Calculated properties

r2SCAN+rVV10 predicts that a substrate-free HfO$_2$ film 8 cation layers thick, cut parallel to the (001) plane of the monoclinic P21/c crystal (in-plane lattice: relaxed, reference area: as cut, surfaces: bare) (remark: not checked against measurements) has an average bond length d$_{avg}$ in cation layer 1 from the surface (mean of both sides of the slab) of 2.048 angstrom, an average bond length d$_{avg}$ in cation layer 2 from the surface (mean of both sides of the slab) of 2.108 angstrom, an average bond length d$_{avg}$ in cation layer 3 from the surface (mean of both sides of the slab) of 2.112 angstrom and an average bond length d$_{avg}$ in cation layer 4 from the surface (mean of both sides of the slab) of 2.115 angstrom.
r2SCAN+rVV10 gives a substrate-free ZrO$_2$ film 8 cation layers thick, cut parallel to the (110) plane of the monoclinic P21/c crystal (3 O replaced by NH on each surface per 39 Å² cell) (remark: not checked against measurements) an average bond length d$_{avg}$ in cation layer 1 from the surface (mean of both sides of the slab) of 2.100 angstrom, an average bond length d$_{avg}$ in cation layer 2 from the surface (mean of both sides of the slab) of 2.174 angstrom, an average bond length d$_{avg}$ in cation layer 3 from the surface (mean of both sides of the slab) of 2.148 angstrom and an average bond length d$_{avg}$ in cation layer 4 from the surface (mean of both sides of the slab) of 2.142 angstrom.
r2SCAN+rVV10 predicts that a free-standing (100) slab of antipolar orthorhombic (Pbca) Hf$_{0.5}$Zr$_{0.5}$O$_2$ with 6 cation layers (layered order with alternate Hf and Zr planes, 10.0 × 5.2 × 5.1 Å reference cell for indices, +1.5% biaxial lattice strain, no surface passivation) (remark: not checked against measurements) has an average bond length d$_{avg}$ in cation layer 1 from the surface (mean of both sides of the slab) of 2.080 angstrom, an average bond length d$_{avg}$ in cation layer 2 from the surface (mean of both sides of the slab) of 2.149 angstrom and an average bond length d$_{avg}$ in cation layer 3 from the surface (mean of both sides of the slab) of 2.155 angstrom.